First-principles data

Within GGA-PBEsol, Cu substituting for Ag in YAgIn5 (P4/mmm) (1 in 4) is found to have a substitutional energy of 0.02 eV.

Cu3Au-type VPt3 was studied in GGA-PBEsol, where its electronic DOS in a window of about ±0.2 eV centered on the Fermi energy equals 1.069 states/eV per atom, its spin polarisation of the electronic states near the Fermi level equals 74.00 % and its highest spin moment of any atom equals 1.430 Bohr magnetons. Experimentally, VPt3 (phase not stated) has an ordered moment of 1 μB (for V, 1.7 K, atomically ordered).

Within GGA-PBEsol, ScIn2AlN4 (Pm) is found to have an average electron effective mass of 0.22 m_e.

intermetallic W3Sn (Pm-3n, cubic) was studied in rSCAN (remark: doubtful: it includes the strain energy of another functional's geometry), where its E_form equals 0.39 eV/atom.

The O_N defect (next to 1 In and 3 Zn) in Zn3In2Ge3N8 (Cmm2, orthorhombic) (1 out of 16) was studied in r2SCAN+SOC, where its electronic DOS in a window of about ±0.4 eV centered on the Fermi energy equals 0.080 states/eV per atom.

Within r²SCAN, a (11-20) slab of intermetallic Sc4NiCu2Ga (R-3m, rhombohedral) (9.1 Å thick film) is found to have a nearest-neighbor distance averaged over all atoms of 2.630 Å, a slab thickness d between the centres of the outermost atoms of 7.258 Å and a minimum nearest-neighbour distance of 2.521 Å.

Within r2SCAN+D3(BJ)+SOC, the V_Nb× defect (site 3 of 5) in intermetallic Nb14WZn (P4/mmm, tetragonal) (32-atom supercell, referenced to the pure elements) (remark: doubtful: it includes the strain energy of another functional's geometry) is found to have a formation enthalpy of 2.55 eV.

Within GGA-PBEsol, a (11-20) slab of CsAcS2 (cesium actinium sulfide) (R3m, rhombohedral) (6.6 Å thick film) is found to have an E_vac − E_CBM of 1.80 eV.